First-principles data

Within r2SCAN+rVV10, the reaction Hf(MeCp)2Me(OMe) → HfC13H17O(Cl)* + CH3* (in which the surface's Si-Cl bond parts, with what it took from the surface in brackets; Hf(MeCp)2Me(OMe) = methoxo(methyl)bis(methylcyclopentadienyl)hafnium) on Si(100)-(2×1):Cl with one Cl per dimer atom (1.18 nm² periodic slab model) is found to have a d$_{TS}$(C–Si) of the bond formed in the reaction of 2.60 Å, a d$_{TS}$(Si–Cl) of the bond cleaved in the reaction of 2.23 Å and a minimum possible magnitude of the transition state's imaginary frequency of 294 cm-1.